First-principles data

When CdNaCsTe2 (P3m1, trigonal) is calculated with HSEsol, the theoretical band gap is 1.4 eV.
When NaGeB3 (Cm, monoclinic) is calculated with r2SCAN, the energy above competing phases is 28 meV/atom.